First-principles data

Compound; Symmetry; System; Functional; Remark; Surface energy [J/m²]
CaI4Li2(221) surface; Cmmm; -; r2SCAN+rVV10; -; 0.28
TaNb3Ni2; Fmm2; (012) surface, no spin; DFT-r2SCAN; -; 2.75
Hf3OZn(100) surface; Pm-3m; -; DFT-r2SCAN; -; 1.45
P; C2/m; (110) surface; r2SCAN+D4; -; 0.12
I2SeTl4(121) surface; Pbam; -; r2SCAN+rVV10; perhaps lowered by a distortion; 0.26
Ti2Cu3; P4/nmm; (001) surface; DFT-PBEsol; -; 2.26
Mn3Pd7(31-1) surface; C2/m; -; DFT-r2SCAN; -; 1.76
TbZn(100) surface; Pm-3m; -; DFT-PBEsol; -; 1.37